DFT results

At the GGA-PBE level, the (110) surface of CsKSnCl6 (F-43m) (3.7 Å film) shows an average nearest-neighbor distance of 2.677 Å, a slab thickness d between the centres of the outermost atoms of 3.477 Å and a min. internuclear distance of 2.472 Å. According to GGA-PBEsol, V_{Nb}⁰ in TiNbCo₄ (F-43m) (24-atom simulation cell) has a near-Fermi-level density of states (DOS, window half-width ≈ 0.4 eV) of 1.442 states/eV per atom.